DFT results

Calculations on Li4H (space group R-3m) (spin-orbit: if heavy) with r²SCAN yield an electrical resistivity of a square nanowire 8 nm wide at 300 K (r2SCAN, with any SOC correction) of 21.3 μΩ-cm.
With r²SCAN, we obtain for LaBe2N2 (space group P4/mbm) (spin-orbit: if heavy) an electrical resistivity of a square nanowire 8 nm wide at 300 K (r2SCAN, with any SOC correction) of 63.6 μΩ-cm.
Calculations on Zr5Al2SiN (space group C2/m) (spin-orbit: if heavy) with r²SCAN yield an electrical resistivity of a square nanowire 8 nm wide at 300 K (r2SCAN, with any SOC correction) of 109.9 μΩ-cm.
Calculations on Mg4RhPd (space group I422) (spin-orbit: if heavy) with r²SCAN yield an electrical resistivity of a square nanowire 8 nm wide at 300 K (r2SCAN, with any SOC correction) of 19.9 μΩ-cm.
Calculations on Pd3Ag2Zn (space group P4/mmm) (spin-orbit: if heavy) with r²SCAN yield an electrical resistivity of a square nanowire 8 nm wide at 300 K (r2SCAN, with any SOC correction) of 18.6 μΩ-cm.
With r²SCAN, we obtain for Nb2N (space group Pnnm) (spin-orbit: if heavy) an electrical resistivity of a square nanowire 8 nm wide at 300 K (r2SCAN, with any SOC correction) of 26.9 μΩ-cm.
With r²SCAN, we obtain for V4C3 (space group R-3m) (spin-orbit: if heavy) an electrical resistivity of a square nanowire 8 nm wide at 300 K (r2SCAN, with any SOC correction) of 41.8 μΩ-cm.
Calculations on Cu3Ge (space group P63cm) with r²SCAN yield an electrical resistivity of a square nanowire 8 nm wide at 300 K (r2SCAN, with any SOC correction) of 27.8 μΩ-cm, a Drude relaxation time at 300 K (r2SCAN, with any spin-orbit correction) of 9.5 fs, an electrical resistivity due to phonon scattering at 77 K in the Ziman approximation, using r2SCAN with any correction for spin-orbit interaction of 3.62 μΩ-cm, a ħω_p (r2SCAN, incl. any SOC correction) of 5.45 eV, a relative increase in electron-phonon resistivity with temperature at 300 K in r²SCAN (spin-orbit correction included, if any) of 0.346 % per K and a resistivity along the most resistive direction divided by that along the least resistive (r²SCAN, any spin-orbit correction included) of 1.07.
Calculations on delta′-NbN (space group P63/mmc) (spin-orbit: if heavy) with r²SCAN yield an electrical resistivity of a square nanowire 8 nm wide at 300 K (r2SCAN, with any SOC correction) of 31.4 μΩ-cm.
Calculations on BeB7P8 (space group F-43m) (spin-orbit: if heavy) with r²SCAN yield an electrical resistivity of a square nanowire 8 nm wide at 300 K (r2SCAN, with any SOC correction) of 60.4 μΩ-cm and a phonon-limited mass resistivity at 300 K of 83.6 μΩ cm g/cm³.
Calculations on Ni2InGa (space group P-6m2) (spin-orbit: if heavy) with r²SCAN yield an electrical resistivity of a square nanowire 8 nm wide at 300 K (r2SCAN, with any SOC correction) of 8.8 μΩ-cm.
Calculations on Ba2N (space group R-3m) (spin-orbit: if heavy) with r²SCAN yield an electrical resistivity of a square nanowire 8 nm wide at 300 K (r2SCAN, with any SOC correction) of 69.5 μΩ-cm.
With r²SCAN, we obtain for Sc3P2S (space group P63/mmc) (spin-orbit: if heavy) an electrical resistivity of a square nanowire 8 nm wide at 300 K (r2SCAN, with any SOC correction) of 26.4 μΩ-cm.
With r²SCAN, we obtain for MgTi5B4N4 (space group R-3m) (spin-orbit: if heavy) an electrical resistivity of a square nanowire 8 nm wide at 300 K (r2SCAN, with any SOC correction) of 70.5 μΩ-cm.
Calculations on SrCaNi2H6 (space group Fm-3m) (spin-orbit: if heavy) with r²SCAN yield an electrical resistivity of a square nanowire 8 nm wide at 300 K (r2SCAN, with any SOC correction) of 8.3 μΩ-cm.
Calculations on LaY2Al9 (space group R-3m) with r²SCAN yield an electrical resistivity of a square nanowire 8 nm wide at 300 K (r2SCAN, with any SOC correction) of 53.9 μΩ-cm, a Drude relaxation time at 300 K (r2SCAN, with any spin-orbit correction) of 11.8 fs, an electrical resistivity due to phonon scattering at 77 K in the Ziman approximation, using r2SCAN with any correction for spin-orbit interaction of 4.64 μΩ-cm, a ħω_p (r2SCAN, incl. any SOC correction) of 3.52 eV, a relative increase in electron-phonon resistivity with temperature at 300 K in r²SCAN (spin-orbit correction included, if any) of 0.377 % per K and a resistivity along the most resistive direction divided by that along the least resistive (r²SCAN, any spin-orbit correction included) of 1.33.